First-principles data

r2SCAN run on Ca3Hf2N4 [P-3m1] finished: smallest principal value of ħω_p = 1.22 eV, second-highest principal plasma energy divided by the highest = 1, solar absorptance of a flat surface = 64 %, visible light transmission (VLT) at 10 nm film thickness = 82 %, −ε′/ε″ (633 nm) = 0.00, reflectivity R(λ = 633 nm) = 10 %
r2SCAN run on Hg2MgTe3 [Imm2] finished: calculated minimum vertical gap between the valence and conduction bands = 0.58 eV
r2SCAN+U run on Cu4Ge9O20 [I4_1/a] finished: atomic volume = 11.8 A^3/atom
r2SCAN run on Hf2SiN4 [Fd-3m], (111)-oriented surface (remark: perhaps lowered by a distortion) finished: surface energy γ = 1.59 J m-2
r2SCAN run on Pt6TaHf2 [Cmcm], (001)-oriented surface finished: surface energy γ = 1.61 J m-2
r2SCAN+DMFT at 600 K with a fixed double counting run on L21 SnHfCo2, double counting: fixed, bands: r2scan, kelvin: 600 finished: relative change in resistivity for a tenfold reduction in the assumed scattering rate = 35 %, paramagnetic DMFT electronic thermal conductivity at 600 K = 8.0 W/m·K
vdW-DF3-opt2 run on PdTc2O8 [P-4] finished: formation energy from the elements = -1.25 eV per atom
r2SCAN run on MgRbCsGeTe4 [C2] finished: ε_∞ (r2SCAN) = 5.13
r2SCAN+rVV10 run on Hg5Ag2GeS8 [Cm] finished: formation energy from the elements = -0.20 eV per atom
r2SCAN+rVV10 run on KNaSb2Se2S2 [P1], (101) surface finished: surface energy γ = 0.29 J m-2
r2SCAN+rVV10 run on SrCsAsSe4 [P2_12_12_1] finished: atomic volume = 31.8 A^3/atom
Boltzmann equation in PET-OMat, on a structure that the potential relaxed and DFT didn't run on Al2MnNiO6 [R3], temperature: 300 finished: off-diagonal fraction κ_OD/κ_L at room temperature (phonon Boltzmann transport, MLFF) = 2.00 %, proportion of heat-carrying phonon scattering due to 4-phonon interactions at room temperature (Peierls-Boltzmann equation, machine-learning force field) = 2.0 %, mean free path above which phonons carry half of the heat at room temperature (Boltzmann transport, machine-learned potential) = 60.0 nm, κ_ph(300 K) along a from Boltzmann transport with a machine-learned force field = 16.10 W/m·K, κ_ph,b (300 K, MLIP + BTE) = 16.10 W/m·K, c-axis κ_lat at room temperature from Boltzmann transport with a machine-learned force field = 18.21 W/m·K